At the r2SCAN+rVV10 level, SiH3(NMe2) adsorbed on Ge(100)-(2×1), with one SH and one H on each dimer, and every SH on the same side of the row (coverage 0.78 per nm², reacted: SiC2H10N (with H from the surface, unbound)) (remark: not checked against measurements; other products may be lower) shows a reactive adsorption energy E_ads vs. gas-phase adsorbate (more negative = stronger binding) of -0.54 eV.

According to RPBE-D3//r2SCAN+rVV10, atomic N adsorbed on hydroxylated α-Al2O3(1-102), with 4.1 terminal OH and 4.1 bridging OH per nm² (coverage 0.82 per nm², reacted: NH (with H from the surface, on Al and O)) (remark: not checked against measurements; other products may be lower) has a reactive adsorption energy E_ads vs. gas-phase adsorbate (more negative = stronger binding) of -2.57 eV.

According to HSE06-D3//r2SCAN+rVV10, ZrCp(NMe2)3 adsorbed on hydroxylated rutile SnO2(110), with 4.7 terminal OH and 4.7 bridging OH per nm² (coverage 0.78 per nm², reacted: ZrC11H24N3 (with H from the surface, on O)) (remark: not checked against measurements; depends on the slab's thickness; other products may be lower) has a reactive adsorption energy E_ads vs. gas-phase adsorbate (more negative = stronger binding) of -1.67 eV.